Task: estimate the PBEsol result for Au1 In1 Ni1 (Imma) (+3% strain along the [010] axis, no transverse cell relaxation).
Answer: electronic DOS in a window of about ±0.2 eV centered on the Fermi energy 0.441 states/eV per atom, total energy per atom referenced to zero strain 6.576 meV/atom and longitudinal stress in uniaxial tension (+) or compression (−) 3.893 GPa

Task: estimate the SevenNet-l3i5+D3(BJ) (machine-learned potential) result for Bi1 Na2 O6 Ta1 (R3).
Answer: K0 132 GPa

Task: estimate the PBEsol result for K2PtSb2 (Cmcm) (remark: without LO-TO splitting).
Answer: highest Γ-point phonon frequency 209 cm-1

Task: estimate the LDA result for TiNiAl2 (Cmcm).
Answer: E_form -0.54 eV/atom